Q: What does HSE06 give for F on O's site next to interstitial H in alpha-quartz SiO2 (P3221) (net spin 0 μB at charge +2 and 1 μB at charge +1, in a metastable form at charge +1) (remark: one charge is never the lowest (negative U); the pair isn't bound at some charges; one vibration describes it poorly; such values missed their lab check)?
A: The Huang–Rhys factor in charge state +2, starting from the geometry of charge state +1 is 81, the effective phonon energy ħΩ in charge state +2, along the +2/+1 configuration coordinate is 33 meV and the effective phonon energy ħΩ in charge state +1, along the +2/+1 configuration coordinate is 18 meV.